First-principles data

[OFR2] Sc4PAsBi2 (P2/m), -3% biaxial strain in the (010) plane: electronic DOS in a window of about ±0.2 eV centered on the Fermi energy = 0.224 states/eV per atom, E(ε) − E(0) = 20.69 meV atom⁻¹, average in-plane stress (tensile positive) = -5.139 GPa
[DFT (LDA)] N2SrZr (R-3m, rhombohedral): E_form = -2.0 eV per atom